Formula, Case, Functional, Remark, Result
amorphous SiO₂/largely crystalline HfO₂ with a mixed oxide layer of 75% Ta and 25% Pm, -, r²SCAN with HSE06's opening, a learned potential made the glass; 4f levels left out, calculated slab band-gap energy 4.762 eV
monolayer SnSe on Cu(110), -, r²SCAN+rVV10 with HSE06 band edges, "the sheet didn't stay whole; this method failed a lab check: a barrier's change between two contacts, against spectra", Schottky barrier height for electrons 0.523 eV; Schottky barrier height for holes 1.022 eV
I4/mmm Sr₂ZnN₂(110) covered by P6₃mc CdSe(112̄0), -, r²SCAN+rVV10, -, interfacial work of separation 0.84 J m-2; closest atomic contact across the interface 2.31 Å; interfacial dipole 2.08 eV
R3m MoS₂(0001) covered by P6/mmm ScB₂(0001), -, r²SCAN+rVV10, this method failed a lab check: work of separation, interfacial work of separation 2.87 J m-2
Si(110) covered by LaTe, -, r²SCAN with HSE06 band edges, this method failed its lab check, Schottky barrier height for electrons 0.56 eV; Schottky barrier height for holes 0.55 eV
VPd2 on 4H-SiC(0001), -, r²SCAN with HSE06 band edges, this method failed its lab check, Schottky barrier height for electrons 1.37 eV; Schottky barrier height for holes 1.76 eV
Co(0001)–BaF₂(110) interface, -, r²SCAN+rVV10, this method failed a lab check: a work of adhesion's change between two substrates, interfacial work of separation 0.44 J m-2; metal–substrate work of adhesion Wa (not exceeding 2σ_metal) 0.44 J m-2; equilibrium contact angle 146 deg
I4̄2d ZnCN₂(110) covered by P6₂22 NbGe₂(101̄0), -, r²SCAN+rVV10, -, closest atomic contact across the interface 2.09 Å; interfacial dipole -1.07 eV
GaSe/Sb₂Te₃ vdW heterojunction, -, r²SCAN+rVV10, -, Eb 13.30 meV/Å²; interlayer distance d 3.559 Å; interfacial dipole -0.036 eV
Fm-3m Ag(111) on P63/mmc Zr2InN(0001), -, r²SCAN+rVV10, -, interfacial work of separation 3.11 J m-2; closest atomic contact across the interface 2.77 Å; interfacial contact potential 0.00 eV
Ge in place of Al or Ga at the interface of Al0.5Ga0.5As on GaAs(001), 1.56×10¹⁴ per cm², r²SCAN, -, "ΔE (substituting for Ga in bulk GaAs, relative to the main interface site) 0.04 eV; energy on the Ga site in the eighth atomic layer of GaAs relative to the main interface site 0.04 eV; site energy w.r.t. the main interface site (substituting for Ga, 4th GaAs atomic layer) 0.07 eV; relative energy (Ga site in the 2nd atomic layer of GaAs vs. main interface site) 0.06 eV; energy difference ΔE for Al-site substitution in the first Al₀.₅Ga₀.₅As atomic layer, measured from the main interface site 0.06 eV; energy difference ΔE for Ga-site substitution in the first Al₀.₅Ga₀.₅As atomic layer, measured from the main interface site 0.00 eV"
AlAs(001) covered by Ta, -, r²SCAN, -, specific interfacial energy 0.92 J m-2
HfS₂/TeO₂ vdW heterojunction, -, r²SCAN+rVV10, -, Eb 14.48 meV/Å²; interlayer distance d 3.049 Å; interfacial dipole 0.047 eV
"Al₀.₀₆₂₅Ga₀.₉₃₇₅As–AlAs₀.₈₇₅P₀.₁₂₅ heterointerface, coherently strained to (001)-oriented GaAs", -, HSE06+SOC, -, Ec(AlAs₀.₈₇₅P₀.₁₂₅) - Ec(Al₀.₀₆₂₅Ga₀.₉₃₇₅As) 0.002 eV; Ev(Al₀.₀₆₂₅Ga₀.₉₃₇₅As) - Ev(AlAs₀.₈₇₅P₀.₁₂₅) 0.599 eV; calculated band gap Eg of Al₀.₀₆₂₅Ga₀.₉₃₇₅As 1.373 eV; calculated band gap Eg of AlAs₀.₈₇₅P₀.₁₂₅ 1.974 eV
Sb substituting for Ge or Si at the PtSi(110)/Si₀.₅Ge₀.₅(111) interface, 1.25×10¹⁴ atoms/cm², HSE06, the Fermi level reaches a band edge; a lone dopant may differ; an idealized interface; the same calculation in r2SCAN failed its lab check, ΦBn 0.78 eV; p-type Schottky barrier height 0.14 eV
Pm3̄m Ni₃Ge(110) on a F4̄3m ZnSe(110) substrate, -, r²SCAN+rVV10 with HSE06 band edges, this method failed a lab check: a barrier's change between two metals on one substrate, Schottky barrier height for electrons 0.96 eV; Schottky barrier height for holes 1.38 eV